Calculated properties

| compound | case | method | remark | C_Q (e²qQ/h) of ⁷¹Ga [MHz] |
|---|---|---|---|---|
| amorphous InGaZnO4 of low density (5.53 g/cm³) | Ga atom (bonded to 4 O at 1.82 to 1.89 Å) (the higher in coupling of 2 such), defect-free, quenched sample 6 | HSE06 on r2SCAN geometries | such values missed their lab check; a learned potential made the glass | 14.6 |